DFT results

Crystal; Symmetry; Theory; Result
Li2MgCl4; No. 36; PBEsol; crystal density 1.82 g cm⁻³
LuCuTeSe; P3m1; r2SCAN; "crystal density 7.57 g cm⁻³; decomposition energy ΔEd (compound minus competing phases) 100 meV/atom; E_coh per atom 4.38 eV atom⁻¹"